Computed values

| Crystal | Space group | Case | Theory | Remark | Calculated band gap [eV] | measured |
|---|---|---|---|---|---|---|
| wurtzite CdSe | P63mc | -0.5% biaxial strain in the (11-20) plane | HSE | - | 1.58 | unstrained CdSe (wurtzite, P63mc): band gap = 1.73 eV |
| hexagonal LiTiNO | P-6m2 | - | HSE | - | 1.68 | - |
| rhombohedral boron monoselenide | R-3m | -0.8% biaxial strain in the (0001) plane | evGW0@r2SCAN | doubtful: the cell may not be fully relaxed | 3.04 | - |
| trigonal Pd2In3 | P-3m1 | +2% uniaxial strain along [11-20], other dimensions held | HISS | - | 0.00 | - |
| γ-tellurium dioxide | - | -2.4% uniaxial strain along [100] | revPBE0 | - | 4.98 | unstrained TeO2 (P41212): optical gap = 3.5 eV |
| anti-CdI2-type tantalum hemicarbide | - | +3.6% shear strain between [11-20] and [1-100] | r²SCAN | - | 0.00 | unstrained Ta2C (P-3m1): band gap = 0 eV (a metal, no gap) |
| AlB2-type ScB2 | P6/mmm | +3% uniaxial strain along [0001], other dimensions held | HSE | - | 0.00 | unstrained ScB2 (P6/mmm): band gap = 0 eV (a metal, no gap) |
| orthorhombic Pb2GeSi7 | Imm2 | on the lattice of Sn2GeSi7 | TASK | - | 0.00 | - |
| cubic LiAu2Sn | Fm-3m | - | HSE | - | 0.00 | - |
| zinc-blende beryllium selenide | F-43m | -2.4% biaxial strain in the (111) plane | GW (G0W0@HSE06) | - | 3.93 | unstrained BeSe (adamantine, F-43m): band gap = 4.3 eV (300 K) |
| rhombohedral InB4N4P | R3m | - | HSE12s | - | 0.00 | - |
| Ba2CuO2F | R-3m | +2% biaxial strain in the (0001) plane | HSE | - | 3.71 | - |
| hexagonal Nd2AuZnSi2 | P-6m2 | at 6 GPa | optB88-vdW+U+SOC | - | 0.00 | - |
| tetragonal RbP3 | I4/mcm | - | HSE | - | 1.93 | - |
| tetragonal CaAg2S2 | I4_1/amd | on the lattice of SrAg2S2 | HSE | - | 2.95 | - |
| orthorhombic Ir5Pt | Cmmm | -1% biaxial strain in the (001) plane | HSE | - | 0.00 | - |
| infinite-layer LaNiO2 | - | -2.4% biaxial strain in the (001) plane, other dimensions held | PBEsol+DMFT | - | 0.00 | - |
| rhombohedral CAl4Cl6O | R3m | - | r2SCAN+D3(BJ) | - | 2.79 | - |
| hexagonal Sn3Cu2In | P-6m2 | on the lattice of Ag3Cu2In | GGA-PBEsol | - | 0.00 | - |
| tetragonal FrCs4HBr4 | I4/m | -1.5% uniaxial strain along [100] | mTASK | - | 6.54 | - |
| rhombohedral Ba2NF | R-3m | at 6 GPa | HSE | - | 1.67 | - |
| WMoN | Imma | - | GAM | - | 0.00 | - |
| orthorhombic SnGeSi4 | Imm2 | - | WC | - | 0.26 | - |
| Ta2VFeCo2 | C2/m | - | rVV10 | - | 0.00 | - |